MoTiN2 [P63/mmc] by HISS -> calculated band gap by HISS 0.00 eV